First-principles data

1. Li3VSe4 (space group P-43m, #215): r2SCAN+rVV10 V–Se nearest-neighbor distance 2.28 angstrom, Li–Se nearest-neighbor distance 2.54 angstrom
2. Sc3CoCu (space group Fmmm, #69): DFT (r2SCAN) first-neighbor distance r(Cu–Cu) 2.31 angstrom, Sc–Co nearest-neighbor distance 2.63 angstrom
3. SrCr6Ge6 (space group Amm2, #38): DFT (r2SCAN) first-neighbor distance r(Ge–Ge) 2.49 angstrom, Cr–Ge nearest-neighbor distance 2.58 angstrom, Sr–Ge nearest-neighbor distance 2.93 angstrom
4. InPO4·H2O (space group P-1, #2): DFT (r2SCAN) H–O nearest-neighbor distance 0.98 angstrom, P–O nearest-neighbor distance 1.51 angstrom, In–O nearest-neighbor distance 2.08 angstrom
5. Ba2Pd2In3 (space group C2/m): DFT (r2SCAN) Pd–In nearest-neighbor distance 2.77 angstrom, Ba–Pd nearest-neighbor distance 3.29 angstrom
6. Rb2PbHfS4 (space group C2/c, #15): r2SCAN+rVV10 Hf–S nearest-neighbor distance 2.50 angstrom, Pb–S nearest-neighbor distance 2.92 angstrom, Rb–S nearest-neighbor distance 3.24 angstrom
7. Ba3Ir4Sn16 (space group I4/mmm): DFT (r2SCAN) Ir–Sn nearest-neighbor distance 2.67 angstrom, first-neighbor distance r(Sn–Sn) 2.76 angstrom, Ba–Sn nearest-neighbor distance 3.80 angstrom
8. Na4BeF6 (space group Cc, #9): DFT (r2SCAN) Be–F nearest-neighbor distance 1.52 angstrom, Na–F nearest-neighbor distance 2.14 angstrom
9. Na3LaCe2Se6 (space group C2/m, #12): r2SCAN+rVV10 Ce–Se nearest-neighbor distance 2.98 angstrom, La–Se nearest-neighbor distance 3.00 angstrom, Na–Se nearest-neighbor distance 3.04 angstrom
10. CsRb2Tl3Cl6 (space group C2/m): r2SCAN+rVV10 Tl–Cl nearest-neighbor distance 3.11 angstrom, Rb–Cl nearest-neighbor distance 3.24 angstrom, Cs–Cl nearest-neighbor distance 3.36 angstrom
11. Li3Sm2YTe6 (space group C2/m): r2SCAN+rVV10 Li–Te nearest-neighbor distance 3.03 angstrom, Y–Te nearest-neighbor distance 3.08 angstrom, Sm–Te nearest-neighbor distance 3.12 angstrom
12. TlFeTiS3 (space group P-1, #2): DFT (r2SCAN) Fe–S nearest-neighbor distance 2.26 angstrom, Ti–S nearest-neighbor distance 2.40 angstrom, Tl–S nearest-neighbor distance 3.08 angstrom
13. Na2Ca3I8 (space group C2/m, #12): r2SCAN+rVV10 Na–I nearest-neighbor distance 3.06 angstrom, Ca–I nearest-neighbor distance 3.07 angstrom
14. Sr6TiIr2O12 (space group C2/m): DFT (r2SCAN) Ti–O nearest-neighbor distance 1.93 angstrom, Ir–O nearest-neighbor distance 1.96 angstrom, Sr–O nearest-neighbor distance 2.42 angstrom
15. Sr2CaNi7B2 (space group R-3m): DFT (r2SCAN) Ni–B nearest-neighbor distance 1.99 angstrom, first-neighbor distance r(Ni–Ni) 2.50 angstrom, Ca–Ni nearest-neighbor distance 2.92 angstrom, Sr–Ni nearest-neighbor distance 3.03 angstrom
16. Rb2Pu2TiSe6 (space group C2/m, #12): r2SCAN+rVV10 Ti–Se nearest-neighbor distance 2.61 angstrom, Pu–Se nearest-neighbor distance 2.89 angstrom, Rb–Se nearest-neighbor distance 3.39 angstrom
17. NiIn2Te4 (space group P1, #1): r2SCAN+rVV10 Ni–Te nearest-neighbor distance 2.54 angstrom, In–Te nearest-neighbor distance 2.80 angstrom
18. SrPtZn (space group P63/mmc, #194): DFT (r2SCAN) Pt–Zn nearest-neighbor distance 2.52 angstrom, Sr–Pt nearest-neighbor distance 3.30 angstrom
19. Mn4Te3Se (space group P-6m2, #187): DFT (r2SCAN) Mn–Se nearest-neighbor distance 2.78 angstrom, Mn–Te nearest-neighbor distance 2.88 angstrom
20. Sm2Mn3Sb4S12 (space group P-1, #2): DFT (r2SCAN) Mn–S nearest-neighbor distance 2.43 angstrom, Sb–S nearest-neighbor distance 2.47 angstrom, Sm–S nearest-neighbor distance 2.87 angstrom
21. TaNbAu (space group P21/m, #11): DFT (r2SCAN) first-neighbor distance r(Ta–Ta) 2.79 angstrom, first-neighbor distance r(Nb–Nb) 2.80 angstrom, Ta–Au nearest-neighbor distance 2.80 angstrom
22. PtCuAg2 (space group R3m, #160): DFT (r2SCAN) Pt–Cu nearest-neighbor distance 2.62 angstrom, Cu–Ag nearest-neighbor distance 2.70 angstrom, first-neighbor distance r(Ag–Ag) 2.79 angstrom
23. Sr4LaZn5 (space group P4/mmm, #123): DFT (r2SCAN) La–Zn nearest-neighbor distance 3.24 angstrom, Sr–Zn nearest-neighbor distance 3.34 angstrom
24. CaAu4Sn12 (space group Im-3): DFT (r2SCAN) Au–Sn nearest-neighbor distance 2.75 angstrom, Ca–Sn nearest-neighbor distance 3.67 angstrom